{"compound": "monoclinic C₄H₉CuNO₃", "space_group": "P2₁/c", "method": "r2SCAN+rVV10", "mh at 2° to [001] [mₑ]": 19}
{"compound": "hexagonal SrHfSi₃O₉", "space_group": "P6̄c2", "method": "r²SCAN", "in-plane (ab) hole effective mass [mₑ]": 10, "hole effective mass along [001] [mₑ]": 1.3}